First-principles data

Task: estimate the DFT-r2SCAN result for the (10-14) surface of Al4RhF15 in R32 (remark: may be polar).
Answer: E_surf 1.28 J m⁻²

Task: estimate the DFT-HSE06 result for SrMo2O7 in P-1.
Answer: computed minimum direct band gap 3.77 eV

Task: estimate the DFT-r2SCAN result for the (0001) surface of Li4CaAs2 in R-3m.
Answer: E_ad (intact NH3, r2SCAN) -0.59 eV

Task: estimate the DFT-r2SCAN result for a (102)-oriented MgCd2ZnTe4 surface in I-4.
Answer: E_surf 0.31 J m⁻²

Q: What does r2SCAN+U+rVV10 give for α-CoV2O6?
A: The formation enthalpy is -2.11 eV per atom.

Task: estimate the DFT-r2SCAN result for a (10-1)-oriented Al2Si2O7 surface in P2_1/c.
Answer: E_vac − E_VBM 7.90 eV

Task: estimate the r2SCAN+D4 result for Mo7S13 in Pmma.
Answer: formation enthalpy -0.90 eV per atom

Q: What does r2SCAN+U ΔSCF give for Ca2Gd4Al7Si3O23N in C2 (site: Gd1)?
A: The ΔE_Stokes(Ce³⁺) is 0.39 eV.

Task: estimate the DFT-r2SCAN result for Ni4VO8 in R3m.
Answer: elastic shear modulus 50 GPa and Young's modulus of elasticity 133 GPa

Task: estimate the r2SCAN+rVV10 result for KNO3 in R-3c.
Answer: elastic shear modulus 5 GPa and Young's modulus of elasticity 14 GPa
In the lab, KNO3 (Pnma) shows a shear modulus of 7.17 GPa and a Young's modulus of 18.9 GPa.

Q: What does r2SCAN+rVV10 give for the (010) surface of P2O3 in P-1?
A: The E_surf is 0.73 J m⁻².

Task: estimate the DFT-r2SCAN result for Sr2Ca7(O2)(OH)16 in C2/m.
Answer: density 2.54 g/cc, ΔE vs. competing phases 25 meV per atom and cohesive energy E_c 4.47 eV per atom

Task: estimate the DFT-r2SCAN result for CaCdBe(SeO4)F4 in I-4m2.
Answer: density 4.10 g/cc, ΔE vs. competing phases 30 meV per atom and cohesive energy E_c 4.43 eV per atom

Task: estimate the DFT-r2SCAN result for a (100)-oriented Cr3Mo2O12 surface in Pbcn (remark: may be polar).
Answer: E_surf 1.18 J m⁻²

Q: What does DFT-HSE06 give for La4W6O23Te in P1?
A: The computed minimum direct band gap is 2.96 eV, the computed E_g^SOC is 2.76 eV, the density is 6.67 g/cc and the ΔE vs. competing phases is 51 meV per atom.

Q: What does DFT-HSE06 give for Cs3Li2GeAsP2 in C2/m?
A: The computed electronic band gap is 1.72 eV.